Calculated properties

| formula | space group | system | functional | remark | result |
|---|---|---|---|---|---|
| TiCo2Hg | Fm-3m | - | r²SCAN | doubtful | density of states within about 0.2 eV of the Fermi level 0.340 states/eV per atom |
| rhombohedral Li$_7$TaO$_6$ | R3, No. 146 | substitutional N on the O site (N$_{\mathrm{O}}$) (6-fold site), 16.7% N | GGA-PBEsol | - | net spin moment of the cell 1 μB; largest spin moment on one atom 0.500 μB |
| tetragonal FeCu(1 1 0) | P4/mmm, No. 123 | 5.2 Å film | LDA (VWN) | doubtful: it includes the strain energy of another functional's geometry | surface energy 2.52 J/m2 |
| orthorhombic TaVB$_4$ | Immm, No. 71 | - | GGA-PBE | - | bulk modulus 292 GPa |
| trigonal NbWSSe$_3$ | P3m1, No. 156 | - | r²SCAN+rVV10 | - | lattice constant a 3.349 Å; lattice constant c 25.68 Å |
| monoclinic CoGe(1 0 0) | - | 5.8 Å film | GGA-PBE | - | mean distance to the nearest neighbour 2.368 Å; distance between the film's outermost nuclei 4.398 Å; shortest distance between two atoms 2.309 Å |
| trigonal SnSi$_2$CGe$_2$ | P3m1, No. 156 | - | r²SCAN | - | lattice constant a 3.800 Å; lattice constant c 9.340 Å |
| WHfSTe$_3$ | - | neutral S vacancy defect (v$_{\mathrm{S}}$) in a sheet, 36-atom cell, from the pure elements | PET-OMAD-S (machine-learned potential) | - | formation energy 3.30 eV |
| rock salt CdO(0 0 1) | - | 14.1 Å film | GGA-PBEsol | - | density of states within about 0.2 eV of the Fermi level 0.193 states/eV per atom |
| cubic Al$_3$InN$_4$ | P-43m, No. 215 | substitutional Sn on the In site (Sn$_{\mathrm{In}}$), 1 in 4 | revPBE | - | calculated widest gap near the Fermi level 2.296 eV; calculated gap between filled and empty levels 0.000 eV |
| trigonal CdHgZnSe$_3$(11-20) | P3m1, No. 156 | 6.4 Å film | GGA-PBE | - | mean distance to the nearest neighbour 2.542 Å; distance between the film's outermost nuclei 4.787 Å; shortest distance between two atoms 2.423 Å |
| rhombohedral Mg$_2$Zn$_3$S$_5$ | R3m, No. 160 | - | GGA-PBEsol | - | lattice constant a 3.860 Å; lattice constant c 47.65 Å; density 3.282 g/cm³; mean distance to the nearest neighbour 2.349 Å; shortest distance between two atoms 2.318 Å |